Calculated properties

Within LC-ωPBE-D3(BJ)/SMD//B3LYP-D4 with no outer waters, the aqueous conversion of [In(C2H5O7P2)(OH)(H2O)3]⁻ (octahedral, singlet, ligand bound by 2 phosphoryl O, protonated at alcohol O and phosphoryl O) to [In(C2H5O7P2)(OH)(H2O)2]⁻ (octahedral, singlet, ligand bound by 3 phosphoryl O, protonated at alcohol O and phosphoryl O) (balanced by liquid water; ligand, in any protonation state: 1-hydroxyethane-1,1-diphosphonate) (remark: not checked against measurements) is found to have a change in standard Gibbs free energy at 25 °C of 16.2 kJ/mol.
the aqueous conversion of [La(C2H6O7P2)(H2O)6]⁺ (square antiprismatic, singlet, ligand bound by 2 phosphoryl O, protonated at alcohol O and phosphoryl O ×2) to [La(C2H6O7P2)(H2O)6]⁺ (dodecahedral, singlet, ligand bound by 2 phosphoryl O, protonated at alcohol O and phosphoryl O ×2) (ligand, in any protonation state: 1-hydroxyethane-1,1-diphosphonate) was studied in LC-ωPBE-D3(BJ)/SMD//B3LYP-D4 with no outer waters (remark: not checked against measurements), where its change in standard Gibbs free energy at 25 °C equals 2.5 kJ/mol.
the aqueous conversion of [Cu(C2H6O7P2)(H2O)]⁻ (distorted T-shaped, singlet, ligand bound by 2 phosphoryl O, protonated at alcohol O and phosphoryl O ×2) to [Cu(C2H6O7P2)(H2O)2]⁻ (T-shaped, singlet, ligand bound by 1 phosphoryl O, protonated at alcohol O and phosphoryl O ×2) (balanced by liquid water; ligand, in any protonation state: 1-hydroxyethane-1,1-diphosphonate) was studied in LC-ωPBE-D3(BJ)/SMD//B3LYP-D4 with no outer waters (remark: not checked against measurements), where its change in standard Gibbs free energy at 25 °C equals 15.8 kJ/mol.
Within PBE0-D3(BJ)/SMD//B3LYP-D4 with no outer waters, the aqueous conversion of [Ru(C6H15NO3)(H2O)3]³⁺ (octahedral, doublet, ligand bound by 2 alcohol OH and 1 amine N, protonated at alcohol O and coordinated alcohol O ×2) to [Ru(C6H16NO3)(OH)(H2O)4]³⁺ (octahedral, doublet, ligand bound by 1 alcohol OH, protonated at alcohol O ×2, amine N and coordinated alcohol O) (balanced by liquid water; ligand, in any protonation state: triethanolamine) (remark: not checked against measurements) is found to have a change in standard Gibbs free energy at 25 °C of 36.7 kJ/mol.
the aqueous conversion of [Cu(C4H5NO4)(H2O)3] (octahedral, doublet, ligand bound by 1 amine N and 2 carboxyl O) to [Cu(C4H5NO4)(H2O)2] (square pyramidal, doublet, ligand bound by 1 amine N and 2 carboxyl O) (balanced by liquid water; ligand, in any protonation state: iminodiacetate) was studied in PBE0-D3(BJ)/SMD//B3LYP-D4 with no outer waters (remark: not checked against measurements), where its change in standard Gibbs free energy at 25 °C equals -8.3 kJ/mol.
the aqueous conversion of [Co(C3H2O4)2(H2O)2]²⁻ (octahedral, quartet, ligand bound by 4 carboxyl O) to [Co(C3H2O4)2]²⁻ (tetrahedral, quartet, ligand bound by 4 carboxyl O) (balanced by liquid water; ligand, in any protonation state: malonate) was studied in LC-ωPBE-D3(BJ)/SMD//B3LYP-D4 with no outer waters (remark: not checked against measurements), where its change in standard Gibbs free energy at 25 °C equals -4.2 kJ/mol.
the aqueous conversion of [VO2(H2PO4)(H2O)3] (distorted octahedral, singlet, ligand bound by 1 phosphoryl O, protonated at phosphoryl O ×2) to [VO(H2PO4)(OH)2] (tetrahedral, singlet, ligand bound by 1 phosphoryl O, protonated at phosphoryl O ×2) (balanced by liquid water; ligand, in any protonation state: phosphate) was studied in PBE0-D3(BJ)/SMD//B3LYP-D4 with no outer waters (remark: not checked against measurements), where its change in standard Gibbs free energy at 25 °C equals -30.7 kJ/mol.
the aqueous conversion of [CrCl2(OH)2(H2O)2]⁻ (octahedral, quartet) to [CrCl2(OH)2(H2O)]⁻ (square pyramidal, quartet) (balanced by liquid water) was studied in ωB97M-V/SMD//B3LYP-D4 with no outer waters (remark: not checked against measurements), where its change in standard Gibbs free energy at 25 °C equals 22.2 kJ/mol.
Within ωB97M-V/SMD//B3LYP-D4 with no outer waters, the aqueous conversion of [Pb(C2H2N3)(H2O)3]⁺ (distorted seesaw, singlet, ligand bound by 1 ring N) to [Pb(C2H3N3)(OH)(H2O)]⁺ (trigonal pyramidal, singlet, ligand bound by 1 ring N, protonated at ring N) (balanced by liquid water; ligand, in any protonation state: 1,2,4-triazole) (remark: not checked against measurements) is found to have a change in standard Gibbs free energy at 25 °C of 6.9 kJ/mol.
Within r2SCAN-D4/SMD//B3LYP-D4 with no outer waters, the aqueous conversion of [Cu(C4H5NO4)(H2O)]⁻ (distorted T-shaped, singlet, ligand bound by 1 amine N and 1 carboxyl O) to [Cu(C4H5NO4)]⁻ (T-shaped, singlet, ligand bound by 1 amine N and 2 carboxyl O) (balanced by liquid water; ligand, in any protonation state: iminodiacetate) (remark: not checked against measurements) is found to have a change in standard Gibbs free energy at 25 °C of 0.3 kJ/mol.
the aqueous conversion of [Al(HO2)2(H2O)4]⁺ (octahedral, singlet, ligand bound by 2 O, protonated at O ×2) to [Al(HO2)2(H2O)3]⁺ (trigonal bipyramidal, singlet, ligand bound by 2 O, protonated at O ×2) (balanced by liquid water; ligand, in any protonation state: peroxide) was studied in LC-ωPBE-D3(BJ)/SMD//B3LYP-D4 with no outer waters (remark: not checked against measurements), where its change in standard Gibbs free energy at 25 °C equals 13.6 kJ/mol.
Within r2SCAN-D4/SMD//B3LYP-D4 with no outer waters, the aqueous conversion of [Ru(C6H6NO6)(H2O)2] (octahedral, doublet, ligand bound by 1 amine N and 3 carboxyl O) to [Ru(C6H7NO6)(OH)(H2O)2] (octahedral, doublet, ligand bound by 1 amine N and 2 carboxyl O, protonated at carboxyl O) (balanced by liquid water; ligand, in any protonation state: nitrilotriacetate) (remark: not checked against measurements) is found to have a change in standard Gibbs free energy at 25 °C of 20.2 kJ/mol.
the aqueous conversion of [Cu(P2O7)(H2O)4]²⁻ (octahedral, doublet, ligand bound by 2 phosphoryl O) to [Cu(P2O7)(H2O)3]²⁻ (square pyramidal, doublet, ligand bound by 2 phosphoryl O) (balanced by liquid water; ligand, in any protonation state: pyrophosphate) was studied in PBE0-D3(BJ)/SMD//B3LYP-D4 with no outer waters (remark: not checked against measurements), where its change in standard Gibbs free energy at 25 °C equals 18.0 kJ/mol.
the aqueous conversion of [Ce(C2H5O7P2)(OH)(H2O)4]⁻ (capped trigonal prismatic, doublet, ligand bound by 2 phosphoryl O, protonated at alcohol O and phosphoryl O) to [Ce(C2H5O7P2)(OH)(H2O)3]⁻ (octahedral, doublet, ligand bound by 2 phosphoryl O, protonated at alcohol O and phosphoryl O) (balanced by liquid water; ligand, in any protonation state: 1-hydroxyethane-1,1-diphosphonate) was studied in ωB97M-V/SMD//B3LYP-D4 with 12 explicit outer waters and a learned potential's vibrations (remark: not checked against measurements; unsure by about 10 kJ/mol), where its change in standard Gibbs free energy at 25 °C equals 27.0 kJ/mol.
the aqueous conversion of [NbO(C2O4)(OH)(H2O)2] (distorted octahedral, singlet, ligand bound by 2 carboxyl O) to [NbO(C2O4)(OH)(H2O)3] (pentagonal bipyramidal, singlet, ligand bound by 2 carboxyl O) (balanced by liquid water; ligand, in any protonation state: oxalate) was studied in PBE0-D3(BJ)/SMD//B3LYP-D4 with no outer waters (remark: not checked against measurements), where its change in standard Gibbs free energy at 25 °C equals 12.0 kJ/mol.
Within PBE0-D3(BJ)/SMD//B3LYP-D4 with no outer waters, the aqueous conversion of [TaF5(H2O)2] (capped octahedral, singlet) to [TaF5(H2O)] (octahedral, singlet) (water gained or lost referenced to the liquid) (remark: not checked against measurements) is found to have a change in standard Gibbs free energy at 25 °C of -23.8 kJ/mol.
Within r2SCAN-D4/SMD//B3LYP-D4 with no outer waters, the aqueous conversion of [Fe(C2H4NO2)(OH)(H2O)3]⁺ (octahedral, sextet, ligand bound by 1 amine N and 1 carboxyl O) to [Fe(C2H5NO2)(OH)2(H2O)3]⁺ (octahedral, sextet, ligand bound by 1 carboxyl O, protonated at amine N) (balanced by liquid water; ligand, in any protonation state: glycinate) (remark: not checked against measurements) is found to have a change in standard Gibbs free energy at 25 °C of 4.8 kJ/mol.
the aqueous conversion of [Mn(C6H5N3)(H2O)5]²⁺ (octahedral, sextet, ligand bound by 1 ring N, protonated at ring N) to [Mn(C6H5N3)(H2O)6]²⁺ (pentagonal bipyramidal, sextet, ligand bound by 1 ring N, protonated at ring N) (balanced by liquid water; ligand, in any protonation state: benzotriazole) was studied in ωB97M-V/SMD//B3LYP-D4 with no outer waters (remark: not checked against measurements), where its change in standard Gibbs free energy at 25 °C equals 24.7 kJ/mol.
the aqueous conversion of [Zn(C3H5NO2S)(H2O)2] (distorted trigonal bipyramidal, singlet, ligand bound by 1 amine N, 1 carboxyl O and 1 thiol S) to [Zn(C3H5NO2S)(H2O)4] (octahedral, singlet, ligand bound by 1 amine N and 1 thiol S) (balanced by liquid water; ligand, in any protonation state: L-cysteinate) was studied in ωB97M-V/SMD//B3LYP-D4 with no outer waters (remark: not checked against measurements), where its change in standard Gibbs free energy at 25 °C equals 14.4 kJ/mol.
Within ωB97M-V/SMD//B3LYP-D4 with 12 explicit outer waters and a learned potential's vibrations, the aqueous conversion of [In(C2H7O7P2)(H2O)4]²⁺ (octahedral, singlet, ligand bound by 2 phosphoryl O, protonated at alcohol O and phosphoryl O ×3) to [In(C2H7O7P2)(H2O)6]²⁺ (pentagonal bipyramidal, singlet, ligand bound by 1 phosphoryl O, protonated at alcohol O and phosphoryl O ×3) (balanced by liquid water; ligand, in any protonation state: 1-hydroxyethane-1,1-diphosphonate) (remark: not checked against measurements; unsure by about 10 kJ/mol) is found to have a change in standard Gibbs free energy at 25 °C of 34.0 kJ/mol.
the aqueous conversion of [Ni(C6H4O2)2(H2O)2]²⁻ (octahedral, triplet, ligand bound by 4 phenolic O) to [Ni(C6H4O2)2]²⁻ (tetrahedral, triplet, ligand bound by 4 phenolic O) (balanced by liquid water; ligand, in any protonation state: catecholate) was studied in PBE0-D3(BJ)/SMD//B3LYP-D4 with no outer waters (remark: not checked against measurements), where its change in standard Gibbs free energy at 25 °C equals -8.2 kJ/mol.
the aqueous conversion of [Al(HO2)3(H2O)3] (octahedral, singlet, ligand bound by 3 O, protonated at O ×3) to [Al(HO2)2(H2O2)(OH)(H2O)2] (octahedral, singlet, ligand bound by 2 O and 1 OH, protonated at O ×3 and coordinated O) (balanced by liquid water; ligand, in any protonation state: peroxide) was studied in ωB97M-V/SMD//B3LYP-D4 with no outer waters (remark: not checked against measurements), where its change in standard Gibbs free energy at 25 °C equals 3.2 kJ/mol.
the aqueous conversion of [Ce(HO2)2(H2O)5]²⁺ (distorted tricapped trigonal prismatic, singlet, ligand bound by 2 O and 2 OH, protonated at coordinated O ×2) to [Ce(HO2)2(H2O)4]²⁺ (dodecahedral, singlet, ligand bound by 2 O and 2 OH, protonated at coordinated O ×2) (balanced by liquid water; ligand, in any protonation state: peroxide) was studied in r2SCAN-D4/SMD//B3LYP-D4 with no outer waters (remark: not checked against measurements), where its change in standard Gibbs free energy at 25 °C equals 4.3 kJ/mol.
Within r2SCAN-D4/SMD//B3LYP-D4 with no outer waters, the aqueous conversion of [Sn(NO3)(OH)3(H2O)2] (octahedral, singlet, ligand bound by 1 O) to [Sn(NO3)(OH)3(H2O)] (trigonal bipyramidal, singlet, ligand bound by 1 O) (balanced by liquid water; ligand, in any protonation state: nitrate) (remark: not checked against measurements) is found to have a change in standard Gibbs free energy at 25 °C of 14.4 kJ/mol.
Within LC-ωPBE-D3(BJ)/SMD//B3LYP-D4 with no outer waters, the aqueous conversion of [Cu(NO3)(H2O)3] (tetrahedral, singlet, ligand bound by 1 O) to [Cu(NO3)(H2O)] (linear, singlet, ligand bound by 1 O) (balanced by liquid water; ligand, in any protonation state: nitrate) (remark: not checked against measurements) is found to have a change in standard Gibbs free energy at 25 °C of -15.9 kJ/mol.
the aqueous conversion of [Ca(OH)2(H2O)6] (distorted dodecahedral, singlet) to [Ca(OH)2(H2O)5] (capped trigonal prismatic, singlet) (water gained or lost referenced to the liquid) was studied in r2SCAN-D4/SMD//B3LYP-D4 with no outer waters (remark: not checked against measurements), where its change in standard Gibbs free energy at 25 °C equals 6.5 kJ/mol.
the aqueous conversion of [Ce(C3H2O4)(OH)(H2O)6] (dodecahedral, doublet, ligand bound by 1 carboxyl O) to [Ce(C3H2O4)(OH)(H2O)4] (capped octahedral, doublet, ligand bound by 2 carboxyl O) (balanced by liquid water; ligand, in any protonation state: malonate) was studied in r2SCAN-D4/SMD//B3LYP-D4 with no outer waters (remark: not checked against measurements; Ce's f orbital was held fixed, which can move it by several kJ/mol), where its change in standard Gibbs free energy at 25 °C equals -6.8 kJ/mol.
Within PBE0-D3(BJ)/SMD//B3LYP-D4 with no outer waters, the aqueous conversion of [Cu(C2H7NO)2(H2O)2]²⁺ (octahedral, doublet, ligand bound by 2 alcohol OH and 2 amine N, protonated at coordinated alcohol O ×2) to [Cu(C2H7NO)2(H2O)]²⁺ (square pyramidal, doublet, ligand bound by 2 alcohol OH and 2 amine N, protonated at coordinated alcohol O ×2) (balanced by liquid water; ligand, in any protonation state: ethanolamine) (remark: not checked against measurements) is found to have a change in standard Gibbs free energy at 25 °C of -1.0 kJ/mol.
Within ωB97M-V/SMD//B3LYP-D4 with no outer waters, the aqueous conversion of [MoF3(OH)3]²⁻ (octahedral, triplet) to [MoOF3(OH)]²⁻ (trigonal bipyramidal, singlet) (balanced by liquid water) (remark: not checked against measurements; a species may have a lower form) is found to have a change in standard Gibbs free energy at 25 °C of 41.1 kJ/mol.
the aqueous conversion of [VO(H2O)5]²⁺ (octahedral, doublet) to [VO(H2O)4]²⁺ (square pyramidal, doublet) (water gained or lost referenced to the liquid) was studied in r2SCAN-D4/SMD//B3LYP-D4 with no outer waters (remark: not checked against measurements), where its change in standard Gibbs free energy at 25 °C equals 28.2 kJ/mol.
Within PBE0-D3(BJ)/SMD//B3LYP-D4 with no outer waters, the aqueous conversion of [Co(C2H6O7P2)(H2O)4]⁺ (octahedral, singlet, ligand bound by 2 phosphoryl O, protonated at alcohol O and phosphoryl O ×2) to [Co(C2H6O7P2)(H2O)3]⁺ (octahedral, quintet, ligand bound by 1 alcohol O and 2 phosphoryl O, protonated at phosphoryl O ×3) (balanced by liquid water; ligand, in any protonation state: 1-hydroxyethane-1,1-diphosphonate) (remark: not checked against measurements) is found to have a change in standard Gibbs free energy at 25 °C of -23.2 kJ/mol.
Within LC-ωPBE-D3(BJ)/SMD//B3LYP-D4 with no outer waters, the aqueous conversion of [Ba(H2PO4)(H2O)8]⁺ (tricapped trigonal prismatic, singlet, ligand bound by 1 phosphoryl O, protonated at phosphoryl O ×2) to [Ba(H2PO4)(H2O)7]⁺ (square antiprismatic, singlet, ligand bound by 1 phosphoryl O, protonated at phosphoryl O ×2) (balanced by liquid water; ligand, in any protonation state: phosphate) (remark: not checked against measurements) is found to have a change in standard Gibbs free energy at 25 °C of -11.9 kJ/mol.